First-principles data

Calculations on ScIrS$_{3}$ (space group Pnma, #62) with r2SCAN yield a formation energy of -1.21 eV/atom.
Calculations on Na$_{3}$LiBe$_{2}$F$_{8}$ (space group C2/m, #12) with r2SCAN yield a formation energy of -3.26 eV/atom.
In experiments on GeO2 (hexagonal, P3121), the formation enthalpy is -552.3 kJ/mol (298 K). Calculations on GeO$_{2}$ (space group C2/m, #12) with B3LYP yield a formation energy of -1.57 eV/atom.
Calculations on NiBe$_{3}$ (space group I4/mmm, #139) with PBEsol yield a formation energy of -0.30 eV/atom.
In experiments on BaV2O6 (C222), the formation enthalpy is -2282 kJ/mol (298 K). Calculations on BaV$_{2}$O$_{6}$ (space group C2, #5) with r2SCAN+U yield a formation energy of -2.66 eV/atom.
With HSE06, we obtain for AgCuAl$_{2}$Te$_{4}$ (space group I$\bar{4}$2m, #121) a formation energy of -0.48 eV/atom.
With r2SCAN+U, we obtain for UWO6 (space group R-3) a formation energy of -2.72 eV/atom.
Calculations on Mn$_{2}$CrO$_{6}$ (space group P4$_{2}$/mnm, #136) with r2SCAN+U yield a formation energy of -1.90 eV/atom.
With PBEsol, we obtain for HfTaWSn (space group Cmcm, #63) a formation energy of -0.16 eV/atom.
Calculations on Tl$_{5}$VO$_{5}$ (space group P1, #1) (non-spin-polarized) with r2SCAN+rVV10 yield a formation energy of -1.39 eV/atom.
Experimentally, NdOCl (P4/nmm) has a formation enthalpy of -241.7 kcal/mol (298 K). Calculations on NdOCl (space group P4/nmm, #129) with r2SCAN+rVV10 yield a formation energy of -3.47 eV/atom.
With r2SCAN+rVV10, we obtain for Nb4PTe4 (space group Pbam) a formation energy of -0.72 eV/atom.